When a (001) slab of TaSiTe in P4/nmm is calculated with DFT-r2SCAN (remark: on (001), next to Ta and Te), the r2SCAN H₂(g) dissociative chemisorption barrier is 2.03 eV, the transition-state energy E_TS for dissociative adsorption of H₂ (r²SCAN) is 2.03 eV and the r2SCAN dissociative adsorption energy of H₂ (adjacent fragments) is 1.52 eV.
We ran a fit to the RPA's screening (on r2SCAN's bands) on Rb₆Mg₅Br₂Cl₁₄ in I4mm and found that its screening parameter is 1.28 Å⁻¹.
When Tm₂GeO₅ in Pnma is calculated with DFT-HSE06, the volume per atom is 12 Å3/atom.
When Bi₂Be₃S₆ in I4̄3m is calculated with r2SCAN+rVV10, the volume per atom is 22 Å3/atom.